Simulation summary

With hybrid DFT (HSE06), we obtain for a (0001) slab of Pd₃Se₂ (palladium selenide) (space group R32) (10.4 Å slab) a calculated E_gap of 0.00 eV.
Calculations on In5Ga3P4As4 (space group Cm) with DFT (r2SCAN) yield a me* of 0.06 m_e.
With HISS, we obtain for a (112̄0) slab of PtBaTeO₆ (space group P312) (5.3 Å slab) (remark: doubtful: the cells may differ in a second way, such as a distortion that only some of them made, so their differences needn't come from the stated change) a calculated E_gap of 2.41 eV.
Calculations on a neutral Cd vacancy in Zn₃CdSe₂Te₂ (space group Pmm2) (32-site supercell, all Δμ = 0 relative to the elemental phases) with DFT (LDA) (remark: doubtful: it includes the strain energy of another functional's geometry) yield a defect formation enthalpy ΔHf of 2.60 eV.
Calculations on ordered Mg₀.₂Cd₀.₈Se (space group I4̄) with hybrid DFT (HSE06) yield a calculated largest gap near EF of 1.885 eV and a calculated gap between the highest occupied and lowest unoccupied levels of 1.885 eV.
With DFT-PBEsol, we obtain for a neutral Y vacancy (next to 2 Ni and 5 Pt) in Y-Pt-Ni compound Y₃Pt₂Ni (space group P2₁/m) (24-atom supercell) a D(E) averaged from about 0.4 eV below to about 0.4 eV above EF of 0.622 states/eV per atom.
With HSE06+D3(BJ), we obtain for Cl substituting for Se (site 2 of 4) in Hf₂ZrSnSe₈ (hafnium zirconium tin selenide) (space group P2/m) (1 in every 16 substituted) (remark: doubtful: it includes the strain energy of another functional's geometry) a substitutional energy of -1.15 eV.
With rMS-RPBEl, we obtain for Nb₆TaC₃N₄ (space group Cm) a D(E) averaged from about 0.4 eV below to about 0.4 eV above EF of 0.468 states/eV per atom.